First-principles data

## dissociation of adsorbed SiF₃ into adsorbed SiF₂ and an adsorbed F atom on Si-terminated MnP-type RhSi(011) (axes b < a < c)
harmonic transition-state theory on RPBE//rev-vdW-DF2 results
log10 of the forward rate coefficient in s⁻¹ at 200 °C: 10.5
log10 of the forward rate coefficient in s⁻¹ at 300 °C: 10.8
log10 of the forward rate coefficient in s⁻¹ at 400 °C: 11.1
log10 of the reverse rate coefficient in s⁻¹ per surface site at 300 °C, for unit coverages of the reacting species: 7.2

## 4H-SiC (space group P63mc), F on C's site, 4H polytype, hexagonal (h) C site, charge +3, no free-carrier scattering, 1e20 defects/cm³
HSE06 (partly with r2SCAN force constants) + T-matrix and Boltzmann transport results
remark: the same calculation in r2SCAN missed its lab check on dopants that give free carriers; rough, as a distortion around the defect is nearly unstable
average defect scattering rate of 2 THz phonons from mass contrast alone: 0.0044 ns⁻¹
average defect scattering rate of 3 THz phonons from mass contrast alone: 0.023 ns⁻¹
average defect scattering rate of 4 THz phonons from mass contrast alone: 0.075 ns⁻¹
average defect scattering rate of 6 THz phonons from mass contrast alone: 0.44 ns⁻¹
average defect scattering rate of 8 THz phonons from mass contrast alone: 2.5 ns⁻¹
average defect scattering rate of 12 THz phonons from mass contrast alone: 2.6 ns⁻¹

## aqueous cleavage of the Si-F bond of Si(OSiH3)2(OH)-F (a cluster model of fluorinated SiO2) by OH⁻, 3 extra explicit H2O, [etchant] = 1 M, associative pathway
DLPNO-CCSD(T)/CBS//B3LYP-D4 plus ωB97M-V/SMD solvation results
remark: this method missed its lab check
ΔG‡(25 °C, largest rise from reactants or any earlier minimum): 70.5 kJ/mol
log10 k (Eyring, per bond, k in s⁻¹, 25 °C, 1 M etchant): 0.4

## C₂H₂ adsorbed on the N-terminated (101̄1) surface of ε-TaN
rev-vdW-DF2 results
shortest adsorbate-to-substrate C–Ta bond distance: 2.14 Å
d_max(C-H) within the adsorbate: 1.10 Å
carbon–carbon bond length in the adsorbate: 1.42 Å

## amorphous In2O3
HSE06 on r2SCAN+rVV10 cells results
remark: a learned potential made the glass
calculated Eg (tail states included): 2.10 eV

## tetragonal Al₃Nb (space group I4/mmm), one H atom captured by the Nb monovacancy, H in 4-fold Al coordination
r2SCAN+rVV10 on rescaled r2SCAN geometries results
remark: not checked against measurements
binding energy Eb between the vacancy and the H interstitial (zero-point vibrations omitted, positive if binding is favourable): 0.21 eV
Eb(H–vacancy) for interstitial H (positive = bound, incl. r²SCAN ZPE): 0.26 eV

## CH₄ on the CH₃-modified RuAl(100) slab (aluminum termination, initial CH₃ surface density 5.6 per nm²), surface cell area 1.07 nm²
rev-vdW-DF2 results
remark: this method missed its lab check on clean surfaces
surface binding energy of the adsorbate, Eb (negative if bound): -0.15 eV
coverage-induced change in adsorption energy from the clean surface (positive if weaker): -0.04 eV

## a-Si₃N₄ with 4.3 NH₂/nm² and 4.3 NH/nm², reaction N-H* + Ru(EtCp)(dmpd) → N-Ru(EtCp)* + Hdmpd (Ru(EtCp)(dmpd) = (2,4-dimethylpentadienyl)(ethylcyclopentadienyl)ruthenium) at a full inhibitor layer of acetic acid (bound by AcOH + NH2* → C2H3O2* + NH3; 4.3 per nm²), less one molecule per cell,, 1.16 nm² supercell
rev-vdW-DF2//r2SCAN+rVV10 results
remark: not checked against measurements; its edge-sharing tetrahedra may be unusually reactive; one patch of a glass that a learned potential made; the slab has a lower form
reaction energy from the separated reactants to the adsorbed products: 1.28 eV
reaction energy from the separated reactants to the separated products: 1.81 eV